Computed values

RuSi (Pm-3m), constant hydrostatic P = 8 GPa, tension ∥ [100], other σij relaxed, σ and ε referenced to the state under P alone by DFT-r2SCAN (remark: past the first instability in r2SCAN) => spacing of the Ru-Ru neighbours stretched most by the load at 10% strain in tension 3.176 Å, spacing of the Ru-Ru neighbours stretched most by the load at 10.9% strain in tension 3.201 Å, spacing of the Ru-Ru neighbours stretched most by the load at 12.5% strain in tension 3.248 Å, spacing of the Ru-Ru neighbours stretched most by the load at 15% strain in tension 3.320 Å